Computed values

formula & theory & remark & energy of the quartet relative to the doublet [kJ/mol] \\
\hline
gaseous CoCp2 & r2SCAN-D4//PBE0-D3(BJ) & a ground state's spin is unsure & 54.6 \\